Computed values

crystal & symmetry & functional & remark & formation enthalpy [eV atom⁻¹] \\
\hline
Sn2Ge2SeS2Te & P1, triclinic & DFT (PBE) & doubtful: it includes the strain energy of another functional's geometry & -0.24 \\